Compound & System & Method & Remark & Result \\
\hline
atomic B on the Si-terminated C54-TiSi2(111) surface & axes a < b < c, 1.5 B atoms/nm², most stable site & BEEF-vdW on rescaled rev-vdW-DF2 geometries & the same calculation in rev-vdW-DF2 missed its lab check on pure metals; the clean surface is partly reconstructed & adsorption energy (B taken from gaseous BH3 minus 3/2 H2, negative if exothermic) -0.50 eV \\
one adsorbed tungsten atom at a step with a triangular microfacet (B type) on the (111) surface of platinum & - & PBEsol & the adatom is metastable, as it's lower once it enters or rearranges the surface & energy at the step's foot relative to the terrace -1.390 eV \\